First-principles data

Formula, Symmetry, Case, Method, Remark, Result, lab value
CuPt-ordered In0.5Ga0.5Sb, R3m, -, PBE, -, volume 33.3 Å³ per atom, -
monoclinic ordered In0.6Ga0.4P0.6As0.4, Cm, "Sn_In center (site 2 of 3), substituted fraction x = 1/9", MACE-MPA-0 (machine-learned potential), -, substitution energy 0.66 eV, -
rhombohedral ordered In0.5Ga0.5As0.5Sb0.5, R3m, "P_As center, +1.5% biaxial strain in the (0001) plane (indexed on the ordered cell), 1 in 7", PET-MAD-S 1.6 (machine-learned potential), -, substitution energy 0.23 eV, -
BiSbSeTe2, R3m, "sheet, 3 layers", HSE06@PBE, doubtful, ionization potential 5.03 eV, -
monoclinic Ga2AlAsN2, Pm, -, PET-OMat-S (machine-learned potential), -, shear modulus (Hill average) 47.30 GPa; Young's modulus (Hill average) 120.0 GPa; highest zone-centre vibration of the computed cell 729.9 cm⁻¹; energy of mixing from Ga2AlN3 and Ga2AlAs3 in the Pm structure 299.7 meV/atom; Poisson's ratio (Hill average) 0.268; longitudinal speed of sound in a polycrystal 5.596 km/s, -
trigonal FeCo3Pd2, P3m1, -, PET-OMat-S (machine-learned potential), -, shear modulus (Hill average) 59.74 GPa; Young's modulus (Hill average) 159.1 GPa; elastic constant C11 258.2 GPa; elastic constant C12 124.2 GPa; elastic constant C13 93.93 GPa; elastic constant C33 273.7 GPa, -
NiPt, -, "(100) film, about 9 Å thick ({111} on the underlying cubic axes)", PBE, -, density of states within about 0.2 eV of the Fermi level 1.611 states/eV per atom; spin polarisation near the Fermi level -64.19 %; largest spin moment on one atom 0.864 μB, -
trigonal thallium gallium disulfide, P3m1, -, r2SCAN+D4, -, computed band gap 0.81 eV, TlGaS2 (C2/c): band gap = 2.45 eV (direct)
monoclinic In2GaPAs2, Cm, -, PBEsol, -, shear modulus (Hill average) 33.00 GPa; Young's modulus (Hill average) 84.36 GPa; Poisson's ratio (Hill average) 0.278; Vickers hardness (empirical estimate) 4.984 GPa; longitudinal speed of sound in a polycrystal 4.521 km/s; transverse speed of sound in a polycrystal 2.507 km/s, -
V2N3, P-3m1, "(10-10) surface, 9.6 Å film", PBEsol, -, surface energy 2.36 J/m², -
Zr3Se2S4, -, free-standing 2D crystal, MS2, -, electron affinity 5.18 eV, -
orthorhombic Sc2InN3 (001) surface, Immm, 19.2 Å thin film, WC, -, electron affinity 3.01 eV, -